rigid-ion Morse (force field) run on MgZnO2 (P4/mmm), +1.5% uniaxial strain along [110] finished: strain-induced change in total energy = 1.473 meV per atom, σ_uniaxial (tensile > 0) = 3.286 GPa
MACE-MPA-0 (machine-learned potential) run on FePt2Ni (P4/mmm), -2.25% uniaxial strain along [001], other dimensions held finished: strain-induced change in total energy = 5.355 meV per atom, σ_uniaxial (tensile > 0) = -6.093 GPa
r²SCAN run on SrAg2PbCl6 (R-3), -0.75% uniaxial strain along [1-100] finished: strain-induced change in total energy = 0.091 meV per atom, σ_uniaxial (tensile > 0) = -0.132 GPa
SevenNet-0 (machine-learned potential) run on GeSi11C2 (R3m), -1.6% uniaxial strain along [0001] finished: strain-induced change in total energy = 1.779 meV per atom, σ_uniaxial (tensile > 0) = -2.084 GPa
PET-OMAD-S (machine-learned potential) run on Ti2AlN (P6_3/mmc), +1.12% shear strain between [0001] and [11-20] finished: strain-induced change in total energy = 0.525 meV per atom, σ_shear = 1.183 GPa
rVV10 run on TlCdFBr2 (P2_1/m), +1% biaxial strain in the (001) plane finished: strain-induced change in total energy = 0.530 meV per atom, mean in-plane stress (negative in compression) = 0.321 GPa
PET-OMat-S (machine-learned potential) run on CsErS2 (R-3m), -1.2% biaxial strain in the (0001) plane finished: strain-induced change in total energy = 2.361 meV per atom, mean in-plane stress (negative in compression) = -1.110 GPa
r²SCAN run on MgMoN2 (P6_3/mmc), +1% uniaxial strain along [0001] finished: strain-induced change in total energy = 1.592 meV per atom, σ_uniaxial (tensile > 0) = 5.259 GPa
PET-OMat-S (machine-learned potential) run on rock-salt barium monoxide, +3% shear strain between [001] and [110] finished: strain-induced change in total energy = 2.257 meV per atom, σ_shear = 1.083 GPa
r²SCAN run on HZnOF (Pnma), +3% shear strain between [100] and [010] finished: strain-induced change in total energy = 0.938 meV per atom, σ_shear = 1.071 GPa
SCAN+rVV10 run on Cu2ZnSiS2Te2 (C2), -1.5% biaxial strain in the (001) plane finished: strain-induced change in total energy = 4.235 meV per atom, mean in-plane stress (negative in compression) = -1.841 GPa
PET-MAD-S 1.6+D3(BJ) (machine-learned potential) run on InVO4 (Cmcm), +1.5% biaxial strain in the (100) plane finished: strain-induced change in total energy = 2.249 meV per atom, mean in-plane stress (negative in compression) = 1.776 GPa
rVV10 run on BiN2F5 (Immm), +1.2% shear strain between [010] and [100] finished: strain-induced change in total energy = 0.057 meV per atom, σ_shear = 0.087 GPa
LDA run on K2Na2OSe (P4mm), -1.6% biaxial strain in the (100) plane finished: strain-induced change in total energy = 2.529 meV per atom, mean in-plane stress (negative in compression) = -1.270 GPa
OFR2 run on silicon carbide (SiC) (C2/m), -1.2% uniaxial strain along [100] finished: strain-induced change in total energy = 2.190 meV per atom, σ_uniaxial (tensile > 0) = -4.982 GPa
PET-MAD-S 1.6+D3(BJ) (machine-learned potential) run on magnesium metavanadate (MgV2O6) (C2/m), +0.8% biaxial strain in the (001) plane finished: strain-induced change in total energy = 0.400 meV per atom, mean in-plane stress (negative in compression) = 0.678 GPa
SCAN run on MnAl5 (P-62m), +1.5% biaxial strain in the (0001) plane, other dimensions held finished: strain-induced change in total energy = 6.335 meV per atom, mean in-plane stress (negative in compression) = 4.562 GPa
HSE06 run on Si2GeSn (Fmm2), +1% uniaxial strain along [001] (remark: doubtful: the k-mesh, or the interpolation on it, may be too coarse) finished: strain-induced change in total energy = 0.965 meV per atom, σ_uniaxial (tensile > 0) = 1.142 GPa
r2SCAN+D4 run on BaLaS2F (P4/nmm), +0.5% biaxial strain in the (100) plane finished: strain-induced change in total energy = 0.403 meV per atom, mean in-plane stress (negative in compression) = 0.495 GPa
MACE-MPA-0 (machine-learned potential) run on Ga3AlN4 (P-43m), +1.6% uniaxial strain along [001], other dimensions held finished: strain-induced change in total energy = 2.103 meV per atom, σ_uniaxial (tensile > 0) = 3.709 GPa
N12 run on B-V2O5 (C2/c), +3% shear strain between [001] and [010] finished: strain-induced change in total energy = 0.972 meV per atom, σ_shear = 1.000 GPa
PET-MAD-S 1.6 (machine-learned potential) run on platinum pernitride (PtN2) (Pa-3), +1.6% biaxial strain in the (001) plane finished: strain-induced change in total energy = 10.53 meV per atom, mean in-plane stress (negative in compression) = 10.93 GPa
r²SCAN run on LaCuO2 (P63/mmc), -0.5% biaxial strain in the (0001) plane finished: strain-induced change in total energy = 0.569 meV per atom, mean in-plane stress (negative in compression) = -0.873 GPa
r²SCAN run on YAlN2 (P3m1), -1% biaxial strain in the (10-10) plane finished: strain-induced change in total energy = 2.101 meV per atom, mean in-plane stress (negative in compression) = -2.230 GPa
LDA run on CdSiF6 (R-3), -2% biaxial strain in the (10-10) plane finished: strain-induced change in total energy = 2.332 meV per atom, mean in-plane stress (negative in compression) = -1.663 GPa
PET-OMat-S+D3(BJ) (machine-learned potential) run on OsSi4P4 (P1), -3% uniaxial strain along [010] finished: strain-induced change in total energy = 9.870 meV per atom, σ_uniaxial (tensile > 0) = -6.392 GPa
GAM run on Cu2InGaS4 (I-4), +5.4% shear strain between [001] and [110] finished: strain-induced change in total energy = 8.110 meV per atom, σ_shear = 2.235 GPa
PBEsol run on ScAgSSe (Cm), -2% biaxial strain in the (010) plane finished: strain-induced change in total energy = 6.375 meV per atom, mean in-plane stress (negative in compression) = -2.599 GPa
PET-OMat-S (machine-learned potential) run on Ba4N2HBr (R-3m), -1.5% biaxial strain in the (0001) plane finished: strain-induced change in total energy = 2.845 meV per atom, mean in-plane stress (negative in compression) = -1.133 GPa
MACE-MPA-0 (machine-learned potential) run on SnGe6C (P3m1), +2.25% uniaxial strain along [0001], other dimensions held finished: strain-induced change in total energy = 3.757 meV per atom, σ_uniaxial (tensile > 0) = 2.385 GPa
optB88-vdW run on ScO2 (C2/m), -1.5% uniaxial strain along [100] finished: strain-induced change in total energy = 1.727 meV per atom, σ_uniaxial (tensile > 0) = -3.448 GPa
PET-OMat-S (machine-learned potential) run on anticotunnite lithium sulphide, -1% biaxial strain in the (100) plane finished: strain-induced change in total energy = 0.843 meV per atom, mean in-plane stress (negative in compression) = -0.944 GPa